HgPb$_2$ICl$_3$ in Cm, no. 8 by HISS (remark: doubtful: the cell and its end members may not have kept one structure) -> formation energy referenced to the C2/m phases of HgPb$_2$Cl$_4$ and HgPb$_2$I$_4$ 6.729 meV/atom